We ran PET-MAD-S 1.6+D3(BJ) (machine-learned potential) on ZnSnSe2 [P3m1] and found that its energy of formation is -0.50 eV/atom.